ordered In0.75Ga0.25P (space group R3m), +3% uniaxial strain along [0001] / MACE-MPA-0 (machine-learned potential) / energy relative to the unstrained cell 7.229 meV/atom / uniaxial stress, positive in tension 3.050 GPa
AsMg2RbSe (space group I-4m2), -1.5% biaxial strain in the (001) plane / r²SCAN / energy relative to the unstrained cell 3.593 meV/atom / mean in-plane stress, positive in tension -1.206 GPa